Simulation summary

r²SCAN gives the (Sn$_{\mathrm{Si}}$ + H$_{\mathrm{i}}$) complex in alpha-quartz silicon dioxide (space group P3$_{2}$21) (charge -1, C1 symmetry, local vibrational mode: the highest of 2, mainly a stretch of O-H) a fraction of the mode's kinetic energy localized on the defect's H atom of 0.93, a mode kinetic energy fraction on O at 0.99 Å from the defect's H of 0.07 and an angle between the c axis and the displacement of the defect H atom of 90 deg.